Simulation summary

1. an intermediate of the gas-phase protolysis Pt(MeCp)(CH3)3 + HI → Pt(MeCp)(CH3)2I + CH4, singlet, whose only reacting bonds are the old Pt-C and the new H-C: ωB97X-D3(BJ) H-C internuclear distance for the bond formed in going from reactants to products 1.15 Å, MBO of the H–C bond that forms in the reaction 0.73
2. transition state of the gas-phase reaction Hf(MeCp)2(CH3)2 + SiH3NHSiH3 → Hf(N(SiH3)2)(MeCp)2(CH3) + CH4, singlet path; second reactant: a molecular model of an imide bridge; surface modeled: silicon nitride: ωB97X-D3(BJ) interatomic distance R(H-C) of the incipient bond 1.45 Å, Mayer bond order between the bond-forming H and C atoms 0.45
3. gas-phase reaction HfCpCl3 + HOSiH2OSiH2OH → Hf(OSiH2OSiH2OH)Cl3 + CpH, second reactant: a molecular model of a pair of neighbouring silanols; surface modeled: silica: ωB97X-D3(BJ) newly formed H–C bond distance in product 2 1.11 Å, Mayer bond index for the H-C bond formed in the second product 0.92
4. transition state of the gas-phase silylation Pt(CH3)2(cod) + SiH4 → Pt(SiH3)(CH3)(cod) + CH4, singlet path, step 2 of 2; cod: 1,5-cyclooctadiene: ωB97X-D3(BJ) H-C internuclear distance for the bond formed in going from reactants to products 1.56 Å, MBO of the H–C bond that forms in the reaction 0.40
5. Ga(CH3)3 + HI → Ga(CH3)2I + CH4 TS (protolysis, gas phase), on the S = 0 spin surface: ωB97X-D3(BJ) interatomic distance R(H-C) of the incipient bond 1.66 Å, Mayer bond order between the bond-forming H and C atoms 0.21
6. Rh(CH2CHCH2)(CO)2 + HI → RhI(CO)2 + CH3CHCH2 TS (protolysis, gas phase), step 1 of the 2-step path with 2S+1 = 1: ωB97X-D3(BJ) H-C internuclear distance for the bond formed in going from reactants to products 2.42 Å, MBO of the H–C bond that forms in the reaction 0.03
7. gas-phase reaction Hf(CH3)2Cp2 + HOSiH2OSiH2OH → Hf(OSiH2OSiH2OH)(CH3)2Cp + CpH, second reactant: a molecular model of a pair of neighbouring silanols; surface modeled: silica: ωB97X-D3(BJ) newly formed H–C bond distance in product 2 1.11 Å, Mayer bond index for the H-C bond formed in the second product 0.92
8. the transition state of the gas-phase protolysis Rh(CH2CHCH2)(CO)2 + CH3OH → Rh(CH3O)(CO)2 + CH3CHCH2, singlet path: ωB97X-D3(BJ) interatomic distance R(H-C) of the incipient bond 1.33 Å, Mayer bond order between the bond-forming H and C atoms 0.58
9. transition state of the gas-phase reaction Hf(CH3O)3Cp + SiF(OH)(OSiH3)2 → Hf(OSiF(OSiH3)2)(CH3O)3 + CpH, singlet path; second reactant: a molecular model of a silanol beside a fluoride; surface modeled: silica: ωB97X-D3(BJ) interatomic distance R(H-C) of the incipient bond 1.40 Å, Mayer bond order between the bond-forming H and C atoms 0.48
10. reactant complex of the gas-phase reaction HfCp2Cl2 + Si(OH)(CH3)(OSiH3)2 → Hf(OSi(CH3)(OSiH3)2)CpCl2 + CpH, singlet; second reactant: a molecular model of a silanol beside a methyl; surface modeled: a low-k organosilicate: ωB97X-D3(BJ) H-C internuclear distance for the bond formed in going from reactants to products 3.11 Å, MBO of the H–C bond that forms in the reaction 0.00
11. entrance-channel complex of the gas-phase Al(C2H5)3 + HCOOH → Al(C2H5)2(HCOO) + C2H6 protolysis, singlet state: ωB97X-D3(BJ) H-C internuclear distance for the bond formed in going from reactants to products 1.95 Å, MBO of the H–C bond that forms in the reaction 0.10
12. the reactant complex of the gas-phase reaction Hf(N(CH3)2)3Cp + SiH3OH → Hf(N(CH3)2)3(OSiH3) + CpH, singlet; second reactant: a molecular model of a lone silanol, in its smallest model; surface modeled: silica: ωB97X-D3(BJ) H-C internuclear distance for the bond formed in going from reactants to products 3.21 Å, MBO of the H–C bond that forms in the reaction 0.00
13. the gas-phase addition RuO4 + CH3OH → RuO2(OHCH2O)(OH): ωB97X-D3(BJ) hydrogen–carbon distance across the broken bond in the product 3.59 Å, BO_Mayer(H–C) of the broken bond in the product 0.00, newly formed H–O bond distance in the product 0.97 Å, Mayer bond order of the new H-O bond in the product 0.94, newly formed C–O bond distance in the product 1.42 Å, Mayer bond order of the new C-O bond in the product 0.90
14. gas-phase reaction Al(CH3CH(CH3)O)(CH3)2 + Si(NH2)(OSiH3)3 → Al(NHSi(OSiH3)3)(CH3CH(CH3)O)(CH3) + CH4, second reactant: a molecular model of an amino group on oxide; surface modeled: silicon oxynitride: ωB97X-D3(BJ) newly formed H–C bond distance in product 2 1.10 Å, Mayer bond index for the H-C bond formed in the second product 1.00
15. gas-phase reaction Mo(MeCp)(CO)2(NO) + Si(OH)(NH2)3 → Mo(OSi(NH2)3)(CO)2(NO) + MeCpH, second reactant: a molecular model of a silanol on nitride; surface modeled: silicon nitride; MeCpH: 1-methylcyclopentadiene: ωB97X-D3(BJ) newly formed H–C bond distance in product 2 1.11 Å, Mayer bond index for the H-C bond formed in the second product 0.92
16. the transition state of the gas-phase protolysis NiCp2 + HCOOH → Ni(HCOO)Cp + CpH, triplet path: ωB97X-D3(BJ) interatomic distance R(H-C) of the incipient bond 1.38 Å, Mayer bond order between the bond-forming H and C atoms 0.48
17. transition state of the gas-phase silylation Ni(CH2CHCH2)Cp + SiH4 → Ni(CH2CHCH2)(SiH3) + CpH, on the S = 0 spin surface: ωB97X-D3(BJ) interatomic distance R(H-C) of the incipient bond 1.50 Å, Mayer bond order between the bond-forming H and C atoms 0.40
18. transition state of the gas-phase reaction HfCp2Cl2 + Si(OH)2(OSiH3)2 → Hf(OSi(OH)(OSiH3)2)CpCl2 + CpH, singlet path; second reactant: a molecular model of a geminal silanol; surface modeled: silica: ωB97X-D3(BJ) interatomic distance R(H-C) of the incipient bond 1.37 Å, Mayer bond order between the bond-forming H and C atoms 0.51
19. entrance-channel complex of the gas-phase In(CH3)3 + CH3OH → In(CH3O)(CH3)2 + CH4 protolysis, singlet state: ωB97X-D3(BJ) H-C internuclear distance for the bond formed in going from reactants to products 3.42 Å, MBO of the H–C bond that forms in the reaction 0.00
20. the transition state of the gas-phase protolysis IrCp(CO)2 + HCl → IrCl(CO)2 + CpH, singlet path: ωB97X-D3(BJ) interatomic distance R(H-C) of the incipient bond 1.30 Å, Mayer bond order between the bond-forming H and C atoms 0.54
21. the reactant complex of the gas-phase protolysis Al(CH3CH(CH3)O)(CH3)2 + HCOOH → Al(CH3CH(CH3)O)(HCOO)(CH3) + CH4, singlet: ωB97X-D3(BJ) H-C internuclear distance for the bond formed in going from reactants to products 1.95 Å, MBO of the H–C bond that forms in the reaction 0.12
22. reactant complex of the gas-phase reaction Hf(CH3)2Cp2 + Si(OH)2(OSiH3)2 → Hf(OSi(OH)(OSiH3)2)(CH3)2Cp + CpH, singlet; second reactant: a molecular model of a geminal silanol; surface modeled: silica: ωB97X-D3(BJ) H-C internuclear distance for the bond formed in going from reactants to products 2.99 Å, MBO of the H–C bond that forms in the reaction 0.00
23. transition state of the gas-phase reaction Al(CH3CH(CH3)O)(CH3)2 + SiH(OSiH3)3 → Al(Si(OSiH3)3)(CH3CH(CH3)O)(CH3) + CH4, singlet path; second reactant: a molecular model of a hydride; surface modeled: silica: ωB97X-D3(BJ) (remark: another of the model's groups binds in the highest saddle, which may lie too low) interatomic distance R(H-C) of the incipient bond 1.36 Å, Mayer bond order between the bond-forming H and C atoms 0.41
24. gas-phase silylation Ru(C2H5)Cp(CO)2 + SiH4 → Ru(C2H5)(SiH3)(CO)2 + CpH: ωB97X-D3(BJ) newly formed H–C bond distance in product 2 1.11 Å, Mayer bond index for the H-C bond formed in the second product 0.92
25. the transition state of the gas-phase reaction Hf(CH3)2Cp2 + SiH(OSiH3)3 → Hf(Si(OSiH3)3)(CH3)2Cp + CpH, singlet path; second reactant: a molecular model of a hydride; surface modeled: silica: ωB97X-D3(BJ) interatomic distance R(H-C) of the incipient bond 1.17 Å, Mayer bond order between the bond-forming H and C atoms 0.73
26. gas-phase reaction Ru(dmpd)2 + Si(OH)4 → Ru(OSi(OH)3)(dmpd) + Hdmpd, second reactant: a molecular model of a silanol, in a model with no Si-H; surface modeled: silica; Hdmpd: 2,4-dimethyl-1,3-pentadiene, dmpd: 2,4-dimethylpentadienyl: ωB97X-D3(BJ) newly formed H–C bond distance in product 2 1.10 Å, Mayer bond index for the H-C bond formed in the second product 0.96
27. the transition state of the gas-phase protolysis Ru(EtCp)(dmpd) + CH3OH → Ru(CH3O)(dmpd) + EtCpH, singlet path; EtCpH: 1-ethylcyclopentadiene, dmpd: 2,4-dimethylpentadienyl: ωB97X-D3(BJ) interatomic distance R(H-C) of the incipient bond 1.31 Å, Mayer bond order between the bond-forming H and C atoms 0.57
28. product complex of the gas-phase protolysis Ir(EtCp)(cod) + HI → Ir(cod)I + EtCpH, singlet; EtCpH: 1-ethylcyclopentadiene, cod: 1,5-cyclooctadiene: ωB97X-D3(BJ) H-C internuclear distance for the bond formed in going from reactants to products 1.10 Å, MBO of the H–C bond that forms in the reaction 0.94
29. product complex of the gas-phase protolysis IrCp(CO)2 + CH3OH → Ir(CH3O)(CO)2 + CpH, singlet state: ωB97X-D3(BJ) H-C internuclear distance for the bond formed in going from reactants to products 1.10 Å, MBO of the H–C bond that forms in the reaction 0.92
30. transition state of the gas-phase protolysis CoCp2 + HI → CoCpI + CpH, quartet path: ωB97X-D3(BJ) interatomic distance R(H-C) of the incipient bond 1.88 Å, Mayer bond order between the bond-forming H and C atoms 0.12
31. the product complex of the gas-phase protolysis WH2Cp2 + HI → WH2CpI + CpH, singlet: ωB97X-D3(BJ) H-C internuclear distance for the bond formed in going from reactants to products 1.10 Å, MBO of the H–C bond that forms in the reaction 0.95
32. gas-phase transition state en route from OsO4 and CH4 to the addition product OsO2(CH3O)(OH), on the S = 0 spin surface: ωB97X-D3(BJ) breaking H–C bond length 1.40 Å, H–C Mayer BO (bond being broken) 0.49, interatomic distance R(H-O) of the incipient bond 1.18 Å, Mayer bond order between the bond-forming H and O atoms 0.51, interatomic distance R(C-O) of the incipient bond 2.11 Å, Mayer bond order between the bond-forming C and O atoms 0.36